Crystal	Symmetry	System	Functional	Remark	Result
N₃Ti₄Zn	P6₃/mmc	-	r²SCANh	-	formation enthalpy -1.56 eV per atom
ClSbSe₂Sn	Pnma	-	r²SCAN+rVV10	-	rigidity modulus 9 GPa; Young's modulus 24 GPa
STa₂	Pbcm	nitrogen interstitial (Nᵢ)	r2SCAN	-	binding energy of a single interstitial N atom 1.35 eV; relaxation volume Ω_rel of an interstitial nitrogen atom 4.5 Å³; change in the cell's net magnetic moment due to a single nitrogen interstitial 0.00 μ_B
Hf₂HgN	Cmcm	-	LDA	-	ρ 15.33 g/cc; signed distance to the hull of all other phases (positive above) 13 meV atom⁻¹; DOS at EF 0.42 per eV per atom
(130) CaHf₂O₆Sr surface	Imm2	-	r2SCAN	-	surface energy 1.50 J/m^2
CaO₆RuSrY	P2₁	-	HSE06	-	calculated min. direct gap 2.65 eV
(001) Al₂O₈Sr₄ surface	P2₁/c	-	r2SCAN	-	surface energy 0.53 J/m^2
CsScS2	R-3m	-	r²SCAN+rVV10	-	net magnetization 0.00 Bohr magnetons per atom
(112̄0) Ag₁₂Ca₂Ga₅ surface	R3̄m	-	RPBE	relaxed again to a volume 8% larger than its try's	ΔE_N (RPBE) 0.32 eV
Ag₃Hg₂In₃Te₈	P4̄	-	HSE06	-	calculated electronic band gap 0.68 eV
magnesium cyanamide (MgCN₂)	R3̄m	-	r2SCAN	-	ion-clamped dielectric constant (r²SCAN) 3.21
Y5Se3	Pnma	(001) surface	r2SCAN	-	work function Φ 3.10 eV
PtSc₃Si₃	Pnma	-	r2SCAN	-	B0 128 GPa
(111) AuSbSr₂ surface	Fm3̄m	-	r²SCAN+rVV10	-	ionization potential 3.01 eV
PtTeY₄	Pnma	-	HSE06	-	calculated electronic band gap 0.00 eV
Br₂Hg₅	C2/m	-	r²SCAN+rVV10	-	B0 21 GPa